Computed values

- InSiO3 (P-31m), Si vacancy: r²SCAN with HSE06 band edges (remark: further charges may be stable) (2-/3-) charge transition level above the VBM 2.25 eV, (2-/3-) charge transition level below the CBM 2.10 eV, (3-/4-) charge transition level above the VBM 2.57 eV, (3-/4-) charge transition level below the CBM 1.79 eV
- HfO2 (Pca21), Mg on Hf's site next to Y on Hf's site: HSE06 (0/1-) charge transition level above the VBM 0.92 eV, (0/1-) charge transition level below the CBM 5.16 eV, (1-/3-) charge transition level above the VBM 1.63 eV, (1-/3-) charge transition level below the CBM 4.45 eV
- cristobalite-like germanium diselenide (I$\bar{4}$2d), arsenic dopant on a germanium site (AsGe): DD-RSH-CAM (1+/0) charge transition level above the VBM 1.55 eV, (1+/0) charge transition level below the CBM 1.45 eV, (0/1-) charge transition level above the VBM 1.62 eV, (0/1-) charge transition level below the CBM 1.37 eV
- wurtzite silicon carbide, phosphorus dopant on a silicon site (PSi): r²SCAN with HSE06 band edges (remark: further charges may be stable) (1+/0) charge transition level above the VBM 3.12 eV, (1+/0) charge transition level below the CBM 0.05 eV; vs measured: SiC (6H, P63mc): defect level below the conduction band = 110 meV (for P, donor, quasicubic (k1, k2) sites unresolved, P-implanted and annealed layer, electrical measurements), defect level below the conduction band = 80 meV (for P, donor, hexagonal Si site)
- sanbornite (barium disilicate), chlorine dopant on an oxygen site (ClO), 8d site (0.09, 0.04, 0.76): HSE06 (1+/1-) charge transition level above the VBM 4.88 eV, (1+/1-) charge transition level below the CBM 1.73 eV
- Hf$_2$(CN$_2$)N$_2$ (P$\bar{3}$m1), hydrogen interstitial (H$_{i}$): r²SCAN with HSE06 band edges (1+/1-) charge transition level above the VBM 2.12 eV, (1+/1-) charge transition level below the CBM 1.42 eV
- TiGeTe$_6$ (C2/m), hydrogen interstitial (H$_{i}$): r²SCAN+rVV10 with HSE06 band edges (1+/1-) charge transition level above the VBM 0.40 eV, (1+/1-) charge transition level below the CBM 0.16 eV
- Ruddlesden-Popper strontium orthotitanate, native strontium interstitial (Sr$_{i}$): HSE06 (remark: further charges may be stable) (2+/1+) charge transition level above the VBM 3.50 eV, (2+/1+) charge transition level below the CBM 0.01 eV, (1+/0) charge transition level above the VBM 3.52 eV, (1+/0) charge transition level below the CBM 0.00 eV